First-principles data

formula  case  theory  remark  Arrhenius activation energy of the reaction from the adsorbed state at 250 °C [eV]  log k (base 10, k in s⁻¹) for the surface reaction from the adsorbed state at 250 °C  log10(k_−1/s⁻¹) for the reverse step at 250 °C  log10 of the reaction probability per impingement at T = 250 °C
amorphous HfO2 with 6.7 OH per nm²  reaction O-H* + LaCp3 → O-La(C5H5)2* + CpH (LaCp3 = tris(cyclopentadienyl)lanthanum) at a full inhibitor layer of butanethiol (bound by BuSH + OH* → C4H9S* + H2O; 3.3 per nm²), 1.19 nm² cell, gas at 10 Pa  transition-state theory on rev-vdW-DF2//r2SCAN+rVV10  not checked against measurements; one patch of a glass that a learned potential made; the inhibitors move aside, over an unknown barrier; with estimated vibrations  1.73  -3.5  9.8  -13.5